DFT results

| compound | symmetry | case | experimental value | theory | remark | surface energy σ [J m-2] |
|---|---|---|---|---|---|---|
| Rb2SnF6 | P-3m1 | (10-10) surface, 10.7 Å film | - | PET-MAD-S 1.6 (machine-learned potential) | - | 0.25 |
| (101̄0) hexagonal zirconium monosulfide surface | P6₃/mmc | slab thickness = 11.6 Å | - | WC | doubtful: it includes the strain energy of another functional's geometry | 1.33 |
| (112̄0) trigonal GaInSb₂ surface | P3m1 | slab thickness = 8.9 Å | - | r2SCAN+D3(BJ) | doubtful: it includes the strain energy of another functional's geometry | 0.50 |
| (112̄0) rhombohedral CoNiO₂ surface | R3̄m | slab thickness = 8.3 Å | - | r2SCAN meta-GGA | doubtful: it includes the strain energy of another functional's geometry | 1.71 |
| (100) tetragonal BaCdFSb surface | P4/nmm | slab thickness = 7.0 Å | - | GGA-PBE | - | 0.48 |
| (110) bcc iron surface | Im3̄m | slab thickness = 9.8 Å | Fe (α (bcc), Im-3m): mean surface energy = 2.2 J/m² | MACE-MPA-0 (machine-learned potential) | - | 2.34 |
| (0001) omega-zirconium surface | - | slab thickness = 14.5 Å | Zr (α (hcp), P63/mmc): mean surface energy = 1.9 J/m² | GGA-PBE | doubtful: it includes the strain energy of another functional's geometry | 2.05 |
| hcp Ag | P63/mmc | (11-20) surface, 8.8 Å film | Ag (Fm-3m): mean surface energy = 1.1 J/m² (solid-vapour, at the melting point) | PET-OMat-S (machine-learned potential) | - | 0.83 |